Compound, Space group, Method, Average volume per atom [A^3/atom]
MnIr4Al3, I4/mmm, r2SCAN meta-GGA, 13.6
SrLaAu, Cmcm, r2SCAN meta-GGA, 31.9
LaRu₂GeC, No. 63, r2SCAN meta-GGA, 16.6
Cs₂KPmCl₆, No. 14, r²SCAN+rVV10, 34.8
FeIr₅, No. 8, r2SCAN meta-GGA, 14.0
Ca₂CuAu₃Al₄, No. 115, r2SCAN meta-GGA, 19.5
Nd₂PmIn₃Te₆, No. 12, r²SCAN+rVV10, 34.7
C10H18FNO3, P21, r²SCAN+rVV10, 8.2